[LAK ΔSCF on r²SCAN geometries] amorphous In-Zn-O with In:Zn = 2:1, nearest metal to an H on metal at interstitial H (charge -1) (remark: not checked against measurements; a learned potential made the glass; some sites aren't minima in HSE06; some sites include a lasting rearrangement of the glass; most sites probably have a lower form): 1σ scatter in ΔEB(In 3d) over 17 sites where the atom is In = 0.18 eV
[LAK ΔSCF on r²SCAN geometries] amorphous In-Ga oxide (In:Ga = 3:1), nearest metal to an H on metal at interstitial H (charge -1) (remark: not checked against measurements; a learned potential made the glass; some sites may ionize in a larger cell; some sites aren't minima in HSE06; some sites include a lasting rearrangement of the glass; most sites probably have a lower form): 1σ scatter in ΔEB(In 3d) over 26 sites where the atom is In = 0.26 eV
[HSE06 ΔSCF on r²SCAN geometries] non-crystalline In–Ga–Zn oxide with [In]:[Ga]:[Zn] = 2:1:3, nearest metal to an H on metal at an O vacancy holding two H (charge +2) (remark: not checked against measurements; a learned potential made the glass; some sites include a lasting rearrangement of the glass): 1σ scatter in ΔEB(In 3d) over 4 sites where the atom is In = 0.14 eV